PET-MAD-S 1.6 (machine-learned potential) gives Hf2ZrN (Pnna) a VRH shear modulus G of 80.04 GPa, an aggregate Young's modulus Y (VRH) of 198.8 GPa, a Poisson's ratio νH in the Hill approximation of 0.242, an isotropic aggregate VP of 4.636 km s⁻¹, a speed of sound (shear waves, polycrystal) of 2.705 km s⁻¹ and a Debye temperature derived from elastic moduli of 343.8 K. MEAM (force field) gives Co3Fe (P-3m1, No. 164) a VRH shear modulus G of 75.80 GPa, an aggregate Young's modulus Y (VRH) of 201.4 GPa, a stiffness matrix element C11 of 302.7 GPa, a stiffness matrix element C12 of 148.7 GPa, a stiffness matrix element C13 of 128.7 GPa and a stiffness matrix element C33 of 341.7 GPa. PET-OMat-S (machine-learned potential) predicts that GaGe2Sb (I-42d, No. 122) has a VRH shear modulus G of 27.87 GPa, an aggregate Young's modulus Y (VRH) of 69.38 GPa, a stiffness matrix element C11 of 70.60 GPa, a stiffness matrix element C12 of 32.25 GPa, a stiffness matrix element C13 of 32.48 GPa and a stiffness matrix element C33 of 71.87 GPa. SevenNet-0 (machine-learned potential) predicts that ZnMgSiO4 (Imma, No. 74) has a VRH shear modulus G of 61.35 GPa, an aggregate Young's modulus Y (VRH) of 162.8 GPa, a Γ-point frequency of the computational cell's topmost phonon branch of 720.8 cm^-1, a Poisson's ratio νH in the Hill approximation of 0.327, an isotropic aggregate VP of 7.486 km s⁻¹ and a speed of sound (shear waves, polycrystal) of 3.796 km s⁻¹.